Simulation summary

At the r2SCAN meta-GGA level, Cu2CsF6 (I41/amd) shows a calculated density of 4.67 g/cm³, an E_hull (compound itself excluded from the hull) of -46 meV/atom, a cohesive energy of the solid of 3.67 eV/atom and a DOS(EF) of 0.11 per eV per atom.